crystal & system & method & remark & result \\
\hline
isolated neutral Li–Nb atom pair & state: lowest found, energy reference: free atoms & scalar-relativistic MP2 & not checked against measurements & interatomic potential at 0.35 Å 780.6 eV; interatomic potential at 0.4 Å 559.4 eV; interatomic potential at 0.45 Å 406.5 eV; interatomic potential at 0.5 Å 300.3 eV; interatomic potential at 0.6 Å 172.9 eV; interatomic potential at 0.7 Å 105.8 eV \\
an isolated pair of neutral Al and Sb atoms & lowest electronic state found, relative to the separate atoms & scalar-relativistic ωB97M-V & not checked against measurements & interatomic potential at 0.2 Å 11635.4 eV; interatomic potential at 0.25 Å 7174.9 eV; interatomic potential at 0.3 Å 4777.4 eV; interatomic potential at 0.35 Å 3328.2 eV; interatomic potential at 0.45 Å 1697.0 eV; interatomic potential at 0.5 Å 1254.8 eV \\
isolated neutral Xe–Re atom pair & state: lowest found, energy reference: free atoms & scalar-relativistic ωB97M-V & not checked against measurements; lacks spin-orbit coupling, which matters here & interatomic potential at 3.25 Å 0.200 eV; interatomic potential at 3.5 Å 0.074 eV; interatomic potential at 3.75 Å 0.011 eV \\
isolated neutral Kr–Os atom pair & state: lowest found, energy reference: free atoms & scalar-relativistic ωB97M-V & not checked against measurements & interatomic potential at 0.8 Å 577.2 eV; interatomic potential at 0.9 Å 358.6 eV; interatomic potential at 1 Å 226.6 eV \\
isolated neutral Rh–Cd atom pair & state: lowest found, energy reference: free atoms & scalar-relativistic PBE0 & not checked against measurements & interatomic potential at 1.4 Å 42.08 eV; interatomic potential at 1.5 Å 27.35 eV; interatomic potential at 1.6 Å 17.54 eV; interatomic potential at 1.8 Å 6.795 eV; interatomic potential at 2 Å 2.018 eV; interatomic potential at 2.2 Å 0.034 eV \\
isolated neutral Mn–Ir atom pair & state: lowest found, energy reference: free atoms & scalar-relativistic LDA & not checked against measurements; lacks spin-orbit coupling, which matters here & interatomic potential at 1.6 Å 0.396 eV; interatomic potential at 1.8 Å -3.549 eV; interatomic potential at 2 Å -4.455 eV \\
single gas-phase pair of neutral La atoms & state: lowest found, energy reference: free atoms & scalar-relativistic r²SCAN & not checked against measurements & interatomic potential at 0.35 Å 11120.1 eV; interatomic potential at 0.4 Å 7651.8 eV; interatomic potential at 0.45 Å 5424.1 eV; interatomic potential at 0.5 Å 3825.6 eV; interatomic potential at 0.6 Å 2082.4 eV; interatomic potential at 0.7 Å 1251.4 eV \\
an isolated pair of neutral Rb and Pt atoms & lowest electronic state found, relative to the separate atoms & scalar-relativistic ωB97M-V & not checked against measurements; lacks spin-orbit coupling, which matters here & interatomic potential at 1.1 Å 147.0 eV; interatomic potential at 1.2 Å 92.59 eV; interatomic potential at 1.3 Å 58.47 eV; interatomic potential at 1.4 Å 36.66 eV; interatomic potential at 1.5 Å 22.60 eV; interatomic potential at 1.6 Å 13.53 eV \\
isolated neutral Mg–Cu atom pair & state: lowest found, energy reference: free atoms & scalar-relativistic LDA & not checked against measurements & interatomic potential at 0.15 Å 11608.4 eV; interatomic potential at 0.2 Å 6650.7 eV; interatomic potential at 0.25 Å 4243.1 eV; interatomic potential at 0.3 Å 2776.2 eV; interatomic potential at 0.35 Å 1869.6 eV; interatomic potential at 0.4 Å 1301.7 eV \\
an isolated pair of neutral B and Ga atoms & lowest electronic state found, relative to the separate atoms & scalar-relativistic CCSD(T) & not checked against measurements & interatomic potential at 0.35 Å 885.7 eV; interatomic potential at 0.4 Å 642.6 eV; interatomic potential at 0.45 Å 470.9 eV; interatomic potential at 0.5 Å 345.0 eV; interatomic potential at 0.6 Å 188.8 eV; interatomic potential at 0.7 Å 109.7 eV \\
isolated neutral Ga–Ge atom pair & state: lowest found, energy reference: free atoms & scalar-relativistic r²SCAN & not checked against measurements & interatomic potential at 0.6 Å 865.6 eV; interatomic potential at 0.7 Å 505.8 eV; interatomic potential at 0.8 Å 295.9 eV; interatomic potential at 0.9 Å 170.9 eV; interatomic potential at 1 Å 102.1 eV; interatomic potential at 1.1 Å 62.68 eV \\
isolated neutral Cr–Cs atom pair & state: lowest found, energy reference: free atoms & scalar-relativistic LDA & not checked against measurements & interatomic potential at 0.3 Å 8215.6 eV; interatomic potential at 0.35 Å 5552.4 eV; interatomic potential at 0.4 Å 3910.6 eV; interatomic potential at 0.45 Å 2817.8 eV; interatomic potential at 0.5 Å 2033.9 eV; interatomic potential at 0.6 Å 1098.1 eV \\
an isolated pair of neutral Se and Re atoms & lowest electronic state found, relative to the separate atoms & scalar-relativistic ωB97M-V & not checked against measurements & interatomic potential at 0.35 Å 8727.6 eV; interatomic potential at 0.4 Å 5958.5 eV; interatomic potential at 0.45 Å 4201.3 eV; interatomic potential at 0.5 Å 3013.8 eV; interatomic potential at 0.6 Å 1574.9 eV; interatomic potential at 0.7 Å 874.9 eV \\
an isolated pair of neutral Te and Hf atoms & lowest electronic state found, relative to the separate atoms & scalar-relativistic PBE0 & not checked against measurements; lacks spin-orbit coupling, which matters here & interatomic potential at 1.8 Å 8.249 eV; interatomic potential at 2 Å 0.426 eV; interatomic potential at 2.2 Å -3.024 eV; interatomic potential at 2.4 Å -4.211 eV \\
isolated neutral Kr–Cs atom pair & state: lowest found, energy reference: free atoms & scalar-relativistic Hartree-Fock & not checked against measurements & interatomic potential at 3.5 Å 0.215 eV; interatomic potential at 3.75 Å 0.136 eV \\
an isolated pair of neutral N and Zn atoms & lowest electronic state found, relative to the separate atoms & scalar-relativistic PBE0 & not checked against measurements & interatomic potential at 0.9 Å 47.82 eV; interatomic potential at 1 Å 29.71 eV; interatomic potential at 1.1 Å 18.17 eV; interatomic potential at 1.2 Å 10.76 eV; interatomic potential at 1.3 Å 6.148 eV; interatomic potential at 1.4 Å 3.365 eV \\